DFT results

amorphous gallium zinc oxide with an atomic Ga:Zn ratio of 2:1, Ga atom (bonded to 4 O; 3.61 Å from the defect) at interstitial H (charge +1; as a hydroxyl; nearest metals Ga at 2.3 Å, Zn at 2.6 Å, Zn at 2.6 Å, Ga at 3.1 Å and Zn at 3.1 Å)
functional: r²SCAN
remark: not checked against measurements; a learned potential made the glass; without the cell's charged background, about 0.2 eV higher per unit of positive charge; with the core hole its sign may differ
initial-state Ga 1s binding-energy shift (relative to its element's mean in the defect-free film): -0.58 eV
initial-state Ga 1s binding-energy shift (relative to the same atom without the defect): -0.07 eV

a-Ga2O3, Ga atom (bonded to 5 O; 3.60 Å from the defect) at an O vacancy (charge 0; the missing O was bonded to 3 Ga; nearest metals Ga at 1.6 Å, Ga at 1.7 Å, Ga at 1.8 Å, Ga at 3.2 Å and Ga at 3.4 Å)
functional: r²SCAN
remark: not checked against measurements; a learned potential made the glass; with the core hole its sign may differ
initial-state Ga 1s binding-energy shift (relative to its element's mean in the defect-free film): -0.22 eV
initial-state Ga 1s binding-energy shift (relative to the same atom without the defect): -0.02 eV

amorphous gallium zinc oxide with an atomic Ga:Zn ratio of 5:1, Ga atom (with a share of the trapped electrons; neighbours O at 1.89, 1.93 and 2.00 Å; nearest metal Zn at 2.45 Å; 3.59 Å from the defect) at interstitial H (charge -1; as a hydroxyl; nearest metals Ga at 2.3 Å, Ga at 2.6 Å, Ga at 2.7 Å, Zn at 3.0 Å and Ga at 3.2 Å)
functional: r²SCAN
remark: not checked against measurements; a learned potential made the glass; metals trap two of the electrons; includes a lasting rearrangement of the glass; without the cell's charged background, about 0.2 eV higher per unit of positive charge; with the core hole its sign may differ
initial-state Ga 1s binding-energy shift (relative to its element's mean in the defect-free film): 0.11 eV
initial-state Ga 1s binding-energy shift (relative to the same atom without the defect): -0.12 eV

amorphous gallium zinc oxide with an atomic Ga:Zn ratio of 1:1, Ga atom (with a share of the trapped electrons; neighbours O at 1.84, 1.89 and 1.94 Å; nearest metal Ga at 2.47 Å; 4.33 Å from the defect) at interstitial H (charge -1; as a hydroxyl; nearest metals Zn at 2.4 Å, Zn at 2.5 Å, Ga at 2.6 Å, Zn at 2.7 Å and Ga at 2.9 Å)
functional: r²SCAN
remark: not checked against measurements; a learned potential made the glass; metals trap two of the electrons; without the cell's charged background, about 0.2 eV higher per unit of positive charge; with the core hole its sign may differ
initial-state Ga 1s binding-energy shift (relative to its element's mean in the defect-free film): -0.24 eV
initial-state Ga 1s binding-energy shift (relative to the same atom without the defect): -0.19 eV

amorphous In-Ga-Zn oxide (In:Ga:Zn = 1:2:1), Ga atom (with a share of the trapped electrons; neighbours O at 1.88, 1.89 and 1.93 Å; nearest metal Zn at 2.51 Å; 1.76 Å from the defect) at an O vacancy (charge 0; the missing O was bonded to 2 In and 1 Ga; nearest metals Zn at 1.5 Å, Ga at 1.8 Å, In at 2.2 Å, In at 2.4 Å and In at 3.7 Å)
functional: r²SCAN
remark: not checked against measurements; a learned potential made the glass; with the core hole its sign may differ
initial-state Ga 1s binding-energy shift (relative to its element's mean in the defect-free film): 0.30 eV
initial-state Ga 1s binding-energy shift (relative to the same atom without the defect): 0.40 eV

amorphous indium gallium oxide with an atomic In:Ga ratio of 1:2, Ga atom (neighbours O at 1.87, 1.87, 1.87 and 1.99 Å; H at 1.78 Å; nearest metal In at 3.00 Å; 1.78 Å from the defect) at interstitial H (charge -1; as H on metal; nearest metals Ga at 1.8 Å, In at 2.0 Å, In at 2.7 Å, Ga at 3.2 Å and In at 3.4 Å)
functional: r²SCAN
remark: not checked against measurements; a learned potential made the glass; usually not the lowest form at this charge; without the cell's charged background, about 0.2 eV higher per unit of positive charge; with the core hole its sign may differ
initial-state Ga 1s binding-energy shift (relative to its element's mean in the defect-free film): -0.04 eV
initial-state Ga 1s binding-energy shift (relative to the same atom without the defect): -0.44 eV